- Al2SbAs in P-4m2: r2SCAN+rVV10 calculated bandgap energy 1.03 eV
- Li6CdGe3Te2Se4S4 in C2: r2SCAN density ρ 3.72 g/cm³, energy above the convex hull of competing phases 14 meV/atom
- Ta9Pt2C8 in R-3m, rhombohedral: r2SCAN net magnetization 0.00 Bohr magnetons per atom
- HfPt5Zn in P4/mmm, tetragonal: r2SCAN mean atomic volume 16.2 Å3/atom
- Zn2(NH2)F3 in P21/m, gap: HSE06: the Bethe-Salpeter equation (on r2SCAN's bands) Bethe-Salpeter binding energy Eb of the first singlet exciton 0.958 eV, energy separation from S1 to the first bright excitonic state 134 meV, energy difference ΔE between the first non-dark singlet state and the lowest singlet state 134 meV, total oscillator strength f_tot of the first bright exciton 0.90 per nm³, lowest bright exciton oscillator strength for optimally polarised light 2.7 per nm³, energy of the lowest singlet exciton relative to the lowest triplet 220.3 meV
- MoCrAl4 in F222, orthorhombic, no spin: r2SCAN density ρ 4.88 g/cm³, cohesive energy Ec 3.97 eV per atom, DOS at the Fermi level 0.53 per eV per atom
- BaNd2S4 in Pnma, orthorhombic: the study of doping limits (r2SCAN+rVV10, against HSE06's band edges) p-type doping limit relative to the valence band maximum 0.47 eV, n-type doping limit below the CBM -0.82 eV, max(n-type doping limit below CBM, p-type doping limit above VBM) 0.47 eV
- Ti2Mo3N6(11-20) in P6_3/mcm, hexagonal: r2SCAN γ_surf 2.04 J m⁻²
- Ag3SF(011) in Pnma, orthorhombic: r2SCAN (remark: on (011), nearest to Ag and F) dissociative adsorption barrier of gas-phase H2 (r2SCAN) 0.35 eV, activation barrier Ea for H2(ads) dissociation calculated with the r2SCAN functional 0.42 eV, TS energy for H2 bond scission calculated with the r2SCAN meta-GGA 0.35 eV, r²SCAN co-adsorption energy of adjacent H2 fragments -0.17 eV
- CsScTe3 in Cmcm, orthorhombic: r2SCAN+rVV10 compression modulus 16 GPa
- Ti2Cu2GeSi(120) in Pmn2_1, orthorhombic: r2SCAN γ_surf 1.62 J m⁻²
- AlZr6N8 in Fm-3m, cubic, He_i: r2SCAN (remark: in a cell of 15 atoms) binding energy Eb of one inserted He atom -0.66 eV, relaxation volume Ω_rel of an interstitial helium atom 1.3 Å³